| compound | case | theory | remark | result |
|---|---|---|---|---|
| amorphous SiO2 with 4.1 OH per nm² | reaction O-H* + Mo(NtBu)2(NMe2)2 → O-Mo(NtBu)2(NMe2)* + HNMe2 (Mo(NtBu)2(NMe2)2 = bis(tert-butylimido)bis(dimethylamido)molybdenum) at a full inhibitor layer of trimethoxy(propyl)silane (bound by Si(nPr)(OMe)3 + H* → SiC5H13O2* + CH4O; 2.8 per nm²), 1.45 nm² cell, gas at 10 Pa | transition-state theory on r2SCAN+rVV10 | not checked against measurements; from a constrained structure, not a true saddle; one patch of a glass that a learned potential made; the slab has a lower form; with estimated vibrations | log10 of the forward prefactor in s⁻¹ at 250 °C, with the adsorbed state as the initial state 7.8; decadic logarithm of the rate coefficient in s⁻¹ for reaction out of the adsorbed state at 250 °C -39.2 |
| gas-phase dissociative electron attachment e⁻ + Mo(O)EtCl → MoOCl + C2H5⁻ | - | PBE0-D3(BJ)//ωB97X-D3(BJ) | not checked against measurements; a ground state's spin is unsure | 0 K thermochemical limit for the reaction 2.88 eV |
| Si (Fd-3m) with B on 0.463% of the Si sites (2.3×10²⁰ cm⁻³) | periodic array of neutral dopants, at the undoped r2SCAN lattice, no spin-orbit coupling | TASK on r2SCAN geometries | not checked against measurements | no. of itinerant holes per dopant atom 1 |
| wurtzite GaN with Y on 8.33% of the cation sites | (0001) film at 0% biaxial strain, one quasi-random Ga44Y4N48 cell | PBEsol | not checked against measurements | unit-cell parameter a 3.236 angstrom; cell length c 5.219 angstrom |
| gas-phase dissociative ionization e⁻ + AcOMe → CH3CO⁺ + OCH3 + 2 e⁻ | parent molecule: methyl acetate | CCSD(T)//ωB97X-D3(BJ) | - | 0 K thermochemical limit for the reaction 11.20 eV |
| (0001) face of ruthenium with 25% of its hcp hollows filled by oxygen in a 2×2 superstructure | C atom (bonded to O and Ru, and to 3 Ru of the surface; one of 3 alike) of intact adsorbed tricarbonyl(1,3-cyclohexadiene)ruthenium, 0.99 nm⁻² coverage | r2SCAN ΔSCF on r2SCAN+rVV10 geometries | not checked against measurements | core-level C 1s binding-energy shift (relative to C bonded to O and Ru in gaseous Ru(chd)(CO)3, after adding the adsorbate-free surface's work function) -2.35 eV; initial-state part of the C 1s shift (relative to C bonded to O and Ru in gaseous Ru(chd)(CO)3, after adding the adsorbate-free surface's work function) 0.78 eV; final-state (screening) part of the C 1s shift (relative to C bonded to O and Ru in gaseous Ru(chd)(CO)3, after adding the adsorbate-free surface's work function) -3.13 eV |
| clean W(110) surface | trimethylaluminium adsorbed on a full inhibitor layer of butanethiol (bound by BuSH → C4H9* + S* + ½ H2; 2.7 per nm²), 1.48 nm² supercell, gas pressure 10 Pa | transition-state theory on rev-vdW-DF2//r2SCAN+rVV10 | not checked against measurements; with estimated vibrations | log10 of the equilibrium fractional coverage by the intact molecule at 250 °C, ignoring reactions -6.7 |
| amorphous InGaZnO4 quenched at 270 K/ps | O atom (bonded to 1 In and 2 Ga; 3.52 Å from the defect) at an O vacancy holding one H (charge -1; as H on metal; the missing O was bonded to 2 In and 1 Ga; nearest metals Zn at 1.5 Å, In at 1.9 Å, Zn at 2.1 Å, Zn at 2.6 Å and Ga at 3.0 Å) | HSE06 on r2SCAN geometries | such values missed their lab check; a learned potential made the glass; metals trap two of the electrons, and in HSE06 such forms are almost never as stable as charge +1; includes a lasting rearrangement of the glass | ¹⁷O quadrupolar coupling constant C_Q 3.38 MHz |